First-principles data

At the r²SCAN level, SrScRuO6 (P312, no. 149) shows a reflectance (450 nm) of 35 %, a reflectance (550 nm) of 34 %, a reflectance (633 nm) of 34 % and a reflectance (650 nm) of 34 %. According to r2SCAN+rVV10, Sr2ZrSe4 (Pbam) has a bulk modulus of 50 GPa.